Computed values

| formula | space group | case | method | remark | electron effective mass [mₑ] |
|---|---|---|---|---|---|
| rhombohedral gallium telluride | R3m, rhombohedral | ultrathin sheet, 3 layers | r2SCAN+D3(BJ) | - | 0.26 |
| monoclinic HfTi<sub>2</sub>SiO<sub>8</sub> | Pm, monoclinic | - | DFT-r2SCAN | - | 1.23 |
| HfTiS4 | P21212 | - | GLLB-SC | doubtful | 0.69 |
| orthorhombic Zn<sub>3</sub>CdSe<sub>2</sub>STe | Pmm2, orthorhombic | - | DFT-PBE | - | 0.09 |